We ran DFT-PBE on an ultrathin sheet of molybdenum ditelluride (in-plane εxx = εyy = -1%) (remark: without LO-TO splitting) and found that its highest Γ-point phonon frequency is 285 cm^-1.
When PtNi3 in C2/m (spins ferromagnetic) is calculated with RPBE, the density of states within about 0.4 eV of the Fermi energy is 1.494 states/eV per atom, the spin polarisation near the Fermi level is -63.63 % and the maximum local spin moment is 0.809 μB.
We ran DFT-PBE on Pb2HfSnO6 in Pmm2 (on the lattice of Pb2TiSnO6) and found that its calculated bandgap energy is 2.5 eV.
When PtNiGeSi in Pmn21 (biaxially strained by +0.8% in the (100) plane) is calculated with DFT-PBE, the maximum first-shell bond length around nickel is 2.968 Å and the out-of-plane strain ε⊥ for the (100) orientation is -0.962 %.
When Cr4CAsP in P-62m is calculated with DFT-PBE, the a is 9.610 Å and the lattice constant c is 3.023 Å.
When TaMoAs2Cl2 in P-6m2 is calculated with DFT (LDA) (remark: doubtful: it includes the strain energy of another functional's geometry), the ΔEf is -0.6 eV atom⁻¹.
We ran PET-OMat-S (machine-learned potential) on AgCuBr2 in R-3m (remark: without LO-TO splitting) and found that its highest Γ-point phonon frequency is 132 cm^-1.
When BaSnO3 (Pm-3m) is measured, the bulk modulus is 146 GPa (cubic, ceramic). We ran DFT-PBE on cubic BaSnO3 in Pm-3m and found that its incompressibility is 133 GPa.
We ran DFT-PBE on mercury in P6/mmm (remark: doubtful) and found that its density of states within about 0.2 eV of the Fermi energy is 0.147 states/eV per atom.
We ran MACE-MPA-0 (machine-learned potential) on Pb3ZrTi2O9 in P4mm and found that its lowest zone-center optical phonon frequency (negative if imaginary) is 16.36 cm^-1.
When W4N3 in I4/mmm is calculated with DFT (LDA), the cell volume per atom is 11 Å^3/atom.
When chromium diselenide in Pa-3 is calculated with DFT (LDA) (remark: doubtful: it includes the strain energy of another functional's geometry), the ΔEf is -0.3 eV atom⁻¹.
When Tl2CdSe2O6 in R-3m is calculated with revTPSS, the ΔEf is -0.9 eV atom⁻¹.
When TaNbO5 in Cmmm is calculated with DFT-PBEsol, the cell volume per atom is 19 Å^3/atom.
When MgZn in P-6m2 (biaxially strained by +0.75% in the (0001) plane) is calculated with DFT (LDA), the out-of-plane strain ε⊥ for the (0001) orientation is -0.338 %.
When Hf8C3N3 in Cm (50% unlike-species pairs, Cm ordering) is calculated with DFT-PBEsol, the cell volume per atom is 13 Å^3/atom.
When TaSiC2 in P3m1 is calculated with PET-MAD-S 1.6 (machine-learned potential), the VRH shear modulus G is 95.01 GPa, the Young's modulus (Voigt–Reuss–Hill average) is 247.7 GPa, the elastic stiffness constant C11 is 357.0 GPa, the elastic stiffness constant C12 is 91.16 GPa, the elastic stiffness constant C13 is 161.7 GPa and the elastic stiffness constant C33 is 356.6 GPa.
We ran r²SCAN+D4 on InAl5N6 in P3m1 (+5.4% shear deformation between [0001] and [11-20]) and found that its calculated minimum direct band gap is 1.841 eV.
We ran GFN1-xTB (tight binding) on GeSi2 in C2/m (+3.6% uniaxial strain along [100]) and found that its cell volume per atom is 23 Å^3/atom.
When Hf2MoSi6 in I4/mmm is calculated with MACE-MPA-0 (machine-learned potential), the incompressibility is 153 GPa.
When InBPSb in R3m is calculated with DFT (r2SCAN), the incompressibility is 77 GPa.
When In5BP6 in Cm is calculated with GFN1-xTB (tight binding), the VRH shear modulus G is 29.34 GPa and the Young's modulus (Voigt–Reuss–Hill average) is 77.62 GPa.
When Sc5InN6 in C2/m is calculated with SevenNet-l3i5 (machine-learned potential) (remark: without LO-TO splitting), the highest Γ-point phonon frequency is 642 cm^-1.
We ran vdW-DF-cx on an ultrathin sheet of GeSb2S4 (in-plane εxx = εyy = +0.5%) (remark: doubtful: the gap is so narrow that the bands may be crossed or inverted) and found that its calculated minimum direct band gap is 0.373 eV.